{"formula": "BaAuSn intermetallic", "sg": "P-6m2", "xc": "r2SCAN meta-GGA", "bulk modulus [GPa]": 39}
{"formula": "Li2LaNi2", "sg": "I4/mmm", "xc": "r2SCAN+rVV10", "E_form [eV/atom]": 0.0}
{"formula": "cesium manganese selenide CsMnSe2", "sg": "I-4m2", "xc": "r2SCAN+rVV10", "net spin moment [μB per atom]": 1.0}
{"formula": "TiW4C5", "sg": "R3m", "xc": "r2SCAN meta-GGA", "E_form [eV/atom]": -0.3}
{"formula": "sodium praseodymium tin oxide NaPrSnO4", "sg": "Pmc2_1", "xc": "r2SCAN meta-GGA", "volumetric mass density [g/cm³]": 6.01, "E_compound − E_competing phases [meV/atom]": 86}
{"formula": "CeTh7 intermetallic", "sg": "Fm-3m", "xc": "r2SCAN meta-GGA", "E_form [eV/atom]": 0.0}
{"formula": "TaCaSiO5", "sg": "C2/c", "xc": "r2SCAN meta-GGA", "ε_p of occupied O states [eV]": -6.75}
{"formula": "pyrite-type MnSe2", "xc": "a test of r2SCAN+rVV10's magnetic order (no splitting calculated)", "average altermagnetic spin splitting (HSE06) [eV]": 0.000}
{"formula": "cesium nickel iron oxide Cs2NiFeO4", "sg": "Cm", "xc": "r2SCAN+rVV10", "maximum on-site magnetic moment [μB]": 3.33, "saturation magnetisation μ_0M_s [T]": 0.16, "ferromagnetic stabilization energy relative to the lowest competing magnetic order [meV per magnetic atom]": -528}
{"formula": "MnCo4Al3 intermetallic", "sg": "Im-3m", "xc": "DFT (PBE)", "E_form [eV/atom]": -0.5}
{"formula": "copper cobalt telluride CuCoTe4", "sg": "P2_1/c", "xc": "r2SCAN+rVV10", "remark": "the magnetic order is undecided", "net spin moment [μB per atom]": 0.0}
{"formula": "beta-GaS", "sg": "P6_3/mmc", "measured": "density 3.75 g/cm³ (hexagonal)", "xc": "r2SCAN+rVV10", "volumetric mass density [g/cm³]": 3.91, "E_compound − E_competing phases [meV/atom]": -92, "cohesion energy [eV/atom]": 3.83}